DFT results

DFT (r2SCAN) gives La2RhPtSi4 [Amm2, no. 38] a states at the Fermi level per eV per atom of its element (La 5d) of 0.51, a states at the Fermi level per eV per atom of its element (La 4f) of 0.086, a states at the Fermi level per eV per atom of its element (Rh 4d) of 0.71, a states at the Fermi level per eV per atom of its element (Pt 5d) of 0.41 and a states at the Fermi level per eV per atom of its element (Si 3p) of 0.22.

DFT (r2SCAN) gives Zr7Bi [Fm-3m] a states at the Fermi level per eV per atom of its element (Zr 4d) of 1.25, a states at the Fermi level per eV per atom of its element (Bi 6s) of 0.029 and a states at the Fermi level per eV per atom of its element (Bi 6p) of 0.12.

r²SCAN+rVV10 predicts that TiV2Te6 [P-1, no. 2] has a mean Bader charge (Ti) of 1.47 e, a mean Bader charge (V) of 1.14 e and a mean Bader charge (Te) of -0.63 e.

r²SCAN+rVV10 gives Sb11S18 [P1, no. 1] a volume of 25.4 Å³ per atom.

r²SCAN+rVV10 shifted to the HSE06 gap gives Cs2ZrBr5Cl [I4mm, no. 107] a refractive index at long wavelengths of 1.89, an electronic permittivity of 3.57, a refractive index at 589 nm of 1.95, a birefringence at long wavelengths of 0.024, a birefringence at 589 nm of 0.031 and a Abbe number of 19.

r²SCAN+rVV10 gives C12H24Br8Fe2N24Zn [P-3] a net magnetic moment of 0.00 μB per atom.

DFT (r2SCAN) gives Ca2RhO4 [Cmmm] a formation energy of -2.27 eV per atom.

DFT (r2SCAN) predicts that Zr3Fe [C2/m, no. 12] has a largest spin moment within a sphere of 1.71 μB.